DFT results

compound; case; functional; remark; result
pristine Co(0001); "reaction C4H10O3P* + H2O → BuPO3H2 + OH* at a full inhibitor layer of butylphosphonic acid (bound by BuPO3H2 → PC4H10O3* + ½ H2; 5.4 per nm²), 1.47 nm² cell"; RPBE//r2SCAN+rVV10; "r2SCAN+rVV10 missed its lab check on layers' densities and losses; a lower path may exist; a structure isn't fully relaxed"; "activation barrier (from the adsorbed state) 0.73 eV; transition-state energy (relative to the separated reactants) 1.82 eV"
bare amorphous Al2O3; "reaction [C6H5N]H* + Ru(EtCp)2 → [C6H5N]Ru(EtCp)* + EtCpH (Ru(EtCp)2 = bis(ethylcyclopentadienyl)ruthenium) at a full inhibitor layer of aniline (bound by aniline → C6H6N* + H*; 2.7 per nm²), 1.11 nm² cell"; r2SCAN+rVV10; "not checked against measurements; one patch of a glass that a learned potential made"; reaction energy (from the separated reactants to the adsorbed products) 1.21 eV
non-crystalline SiO₂ with 4.1 surface OH groups per square nanometer; "reaction O-H* + Ru(tmm)(CO)3 → O-Ru(CO)3(tmm·H)* (Ru(tmm)(CO)3 = tricarbonyl(trimethylenemethane)ruthenium) at a full inhibitor layer of benzoic acid (bound by PhCOOH + OH* → C7H5O2* + H2O; 3.4 per nm²), 1.45 nm² cell"; r2SCAN+rVV10; "not checked against measurements; from a constrained structure, not a true saddle; one patch of a glass that a learned potential made; other bonds change too; the slab has a lower form"; "transition-state energy (relative to the separated reactants) 2.50 eV; activation barrier (from the adsorbed state) 3.10 eV; shift of the transition-state energy by the inhibitor (inhibited less uninhibited surface, each at its best site) 2.33 eV"
hydroxylated hexagonal La₂O₃(0001) (10.0 OH/nm²); reaction O-H* + HfCp(NMe2)3 → O-Hf(C5H5)(NMe2)2* + HNMe2 (HfCp(NMe2)3 = (cyclopentadienyl)tris(dimethylamido)hafnium), 1.20 nm² cell, gas at 10 Pa; transition-state theory on optB88-vdW//r2SCAN+rVV10; "r2SCAN+rVV10 missed its lab check on sticking probabilities; includes a rearrangement of the surface; the slab has a lower form; the surface has many forms, and lower ones may exist"; "Arrhenius activation energy of the reaction from the adsorbed state (250 °C) 0.22 eV; log10 of the rate constant of the reaction from the adsorbed state in s⁻¹ (250 °C) 11.4"
clean (100) surface of TiN; "reaction TiCl4 → TiCl3* + Cl* at a full inhibitor layer of acetylacetone (enol) (bound by Hacac → C5H7O2* + ½ H2; 3.4 per nm²), less one molecule per cell,, 1.78 nm² cell, gas at 10 Pa"; transition-state theory on rev-vdW-DF2//r2SCAN+rVV10; "not checked against measurements; from a constrained structure, not a true saddle; the adsorbed precursor is ionized, so this holds only at about one per cell; the rate leaves out the wait in a deeper state, so may be far too fast; the top may be a constrained point on the way into the layer; with estimated vibrations"; "log10 of the net rate per site in s⁻¹, ignoring competing reactions (150 °C) 3.9; log10 of the net rate per site in s⁻¹, ignoring competing reactions (250 °C) 3.2; log10 of the net rate per site in s⁻¹, ignoring competing reactions (350 °C) 2.6"
pristine W(110); "reaction WOCl4 → WOCl4* (between the inhibitors) at a full inhibitor layer of butanethiol (bound by BuSH → C4H9S* + ½ H2; 6.1 per nm²), less one molecule per cell,, 1.48 nm² cell"; optB88-vdW//r2SCAN+rVV10; "not checked against measurements; a lower path may exist; its electronic state is in doubt; the inhibitors move aside, over an unknown barrier; the reference layer relaxed to a lower form; the top may be a constrained point on the way into the layer"; transition-state energy (relative to the separated reactants) -1.50 eV
clean NiSi(010) (Pnma setting, b the shortest axis); "reaction RuCp2 → C10H9Ru* + H* (by C-H scission; RuCp2 = bis(cyclopentadienyl)ruthenium), 1.13 nm² cell"; RPBE//r2SCAN+rVV10; "r2SCAN+rVV10 missed its lab check on barriers; a higher saddle may lie on the way; crowded by its periodic images; the adsorbed molecule has a nearly broken bond; the slab has a lower form"; activation barrier (from the adsorbed state) 1.71 eV
Si₀.₅Ge₀.₅(100) carrying OH on the Si and H on the Ge of each dimer, alternately on either side of the row; "reaction O-H* + Hf(NMe2)4 → O-Hf(NMe2)3* + HNMe2 (Hf(NMe2)4 = tetrakis(dimethylamido)hafnium) at a full inhibitor layer of (dimethylamino)trimethylsilane (bound by SiMe3(NMe2) + H* → SiC3H9* + C2H7N; 3.3 per nm²), less one molecule per cell,, 1.22 nm² cell"; r2SCAN+rVV10; "not checked against measurements; from a constrained structure, not a true saddle; one random arrangement of the alloy"; "transition-state energy (relative to the separated reactants) -0.64 eV; activation barrier (from the adsorbed state) 0.15 eV"
pristine Rh(111); "reaction C5H14NSi* → CH2* + C4H12NSi* at a full inhibitor layer of (dimethylamino)trimethylsilane (bound by SiMe3(NMe2) → SiC5H14N* + ½ H2; 2.0 per nm²), 0.99 nm² cell"; r2SCAN+rVV10; "this method missed its lab check on layers' densities and losses; r2SCAN+rVV10's magnetism here may be an artefact"; activation barrier 0.26 eV
pristine Cu(111); "tricarbonyl(1,3-cyclohexadiene)ruthenium adsorbed on a full inhibitor layer of acetylacetone (enol) (bound by Hacac → C5H7O2* + ½ H2; 2.7 per nm²), less one molecule per cell,, 1.48 nm² cell, gas at 10 Pa"; transition-state theory on r2SCAN+rVV10; "not checked against measurements; the inhibitors move aside, over an unknown barrier; with estimated vibrations"; log10 of the equilibrium fractional coverage by the intact molecule, ignoring reactions (250 °C) -0.5
amorphous HfO₂ with 6.7 OH per nm², functionalized through O-H* + Ru(cymene)(chd) → O-Ru(cymene)(chd·H)*, chd = cyclohexadiene; reaction Ru(cymene)(chd·H)* + H2 → Ru(chd·H)(H2)* + cymene (with the co-reactant's H-H bond parted), 1.19 nm² cell; rev-vdW-DF2//r2SCAN+rVV10; "not checked against measurements; a lower path may exist; a structure isn't fully relaxed; crowded by its periodic images; one patch of a glass that a learned potential made; the saddle may be that of another motion"; "activation barrier (from the adsorbed state) 1.41 eV; transition-state energy (relative to the separated reactants) 1.30 eV"
bare Ru(0001); "reaction HfCl4 → HfCl3* + Cl* at a full inhibitor layer of imidazole (bound by imidazole → C3H3N2* + ½ H2; 4.4 per nm²), 1.57 nm² cell, gas at 10 Pa"; transition-state theory on r2SCAN+rVV10; "not checked against measurements; the inhibitors move aside, over an unknown barrier; the product can fall back, so it assumes a further step that takes 1 s; with estimated vibrations"; "log10 of the net rate per site in s⁻¹, ignoring competing reactions (150 °C) -6.5; log10 of the net rate per site in s⁻¹, ignoring competing reactions (250 °C) -5.3; log10 of the net rate per site in s⁻¹, ignoring competing reactions (350 °C) -5.2"